DFT results

Within HSE06-D3(BJ)//r²SCAN+rVV10, the etch step (*Si)2(*SiCl)SiCl + HCl(g) → (*Si)2SiCl2 + *SiHCl (HCl breaking the Si-Si dimer bond; doped with P; P in place of a subsurface Si, two bonds from the site) on Si(100)-(2×1), with one Cl on each dimer atom (1.18 nm² cell) (remark: not checked against measurements; a state is metallic, and so sensitive to the k-mesh; its electronic state is in doubt) is found to have an adsorption energy E_ads before reaction (negative = exothermic) of -0.16 eV.
An O atom (bonded to 3 In and 1 Zn; 2.96 Å from the defect) at an O vacancy holding one H (charge +1; as H on metal; the missing O was bonded to 1 In, 1 Ga and 1 Zn; nearest metals Ga at 1.8 Å, Zn at 1.9 Å, In at 2.2 Å, Zn at 3.2 Å and Ga at 3.2 Å) in a-InGaZnO4 obtained at a quenching rate of 270 K ps⁻¹ was studied in LAK on r²SCAN geometries (remark: such values missed their lab check; a learned potential made the glass), where its ¹⁷O NMR quadrupolar coupling parameter C_Q equals 1.75 MHz.